{"formula": "CoCuIn2", "sg": "P6/mmm", "case": "Mg substituting for In (next to 6 Cu), 1 in 18", "xc": "MACE-MPA-0 (machine-learned potential)", "ΔE_sub [eV]": -0.23}
{"formula": "tungsten vanadium oxide WV₂O₆", "sg": "P4₂/mnm, tetragonal", "case": "Au_W, 1 in 4", "xc": "DFT-HSE06", "remark": "doubtful: the cell isn't fully relaxed", "ΔE_sub [eV]": 8.50}